Simulation summary

| Compound | Space group | Functional | Result | expt. |
|---|---|---|---|---|
| AlO(OH) | Pmn21 | optB86b-vdW | crystal density 3.48 g/cm^3; ΔE vs. competing phases 21 meV per atom | density 3.533 g/cm³ (δ) |
| defect chalcopyrite ZnGa2Te4 | I-4 | r²SCAN+rVV10 | crystal density 5.64 g/cm^3; ΔE vs. competing phases -17 meV per atom; atomisation energy per atom 2.98 eV atom⁻¹ | density 5.67 g/cm³ (defect chalcopyrite, structure assignment uncertain) |
| tetragonal AlC2LiN4 | I-42d | r²SCAN+D4 | crystal density 1.91 g/cm^3; ΔE vs. competing phases 54 meV per atom | - |
| hexagonal intermetallic LaZn4Ga | P-6m2 | PBEsol | crystal density 7.33 g/cm^3; N(EF) 0.40 per eV per atom | - |
| monoclinic CsSnCl3 | P21/c | r²SCAN+rVV10 | crystal density 3.59 g/cm^3; ΔE vs. competing phases -15 meV per atom; atomisation energy per atom 3.36 eV atom⁻¹ | density 3.46 g/cm³ (monoclinic, single crystal, X-ray density) |
| tetragonal nickel palladium hydride (NiPdH2) | P4/mmm | r2SCAN | crystal density 9.20 g/cm^3; atomisation energy per atom 3.32 eV atom⁻¹; N(EF) 0.326 per eV per atom | - |
| Cs2TlScI6 | Fm-3m | r2SCAN | crystal density 4.40 g/cm^3; ΔE vs. competing phases 28 meV per atom; atomisation energy per atom 2.95 eV atom⁻¹ | - |
| SnHSI | C2/m | optB86b-vdW | crystal density 4.62 g/cm^3; ΔE vs. competing phases 26 meV per atom | - |
| orthorhombic ClNSi | Pca2_1 | r²SCAN+D4 | crystal density 2.45 g/cm^3 | - |
| trigonal AsCuSe3 | P-31m | r2SCAN | crystal density 5.25 g/cm^3; atomisation energy per atom 2.88 eV atom⁻¹; N(EF) 0.582 per eV per atom | - |
| orthorhombic intermetallic Sc2Au | Pnma | r2SCAN | crystal density 7.47 g/cm^3; ΔE vs. competing phases -91 meV per atom; atomisation energy per atom 4.54 eV atom⁻¹; N(EF) 0.57 per eV per atom | - |
| trigonal LaO6SbTi | P312 | r2SCAN | crystal density 5.48 g/cm^3; ΔE vs. competing phases 8 meV per atom; atomisation energy per atom 5.98 eV atom⁻¹ | - |
| BaP3 | C2/m | r²SCAN+rVV10 | crystal density 3.95 g/cm^3; ΔE vs. competing phases 31 meV per atom; atomisation energy per atom 4.03 eV atom⁻¹ | - |
| rhombohedral cesium sodium tin oxide (CsNaSn2O3) | R32 | r²SCAN+rVV10 | crystal density 4.67 g/cm^3; ΔE vs. competing phases 75 meV per atom; atomisation energy per atom 4.07 eV atom⁻¹ | - |
| orthorhombic CdS4SiSr | Ama2 | r²SCAN+rVV10 | crystal density 3.57 g/cm^3; ΔE vs. competing phases -17 meV per atom; atomisation energy per atom 4.25 eV atom⁻¹ | CdS4SiSr (orthorhombic): density 3.559 g/cm³ (single crystal, calculated from X-ray cell) |
| tetragonal BN2Na3 | I4/mmm | r2SCAN | crystal density 2.13 g/cm^3; ΔE vs. competing phases 66 meV per atom; atomisation energy per atom 3.75 eV atom⁻¹ | BN2Na3 (monoclinic, P21/c): density 2.15 g/cm³ (X-ray density from lattice parameters) |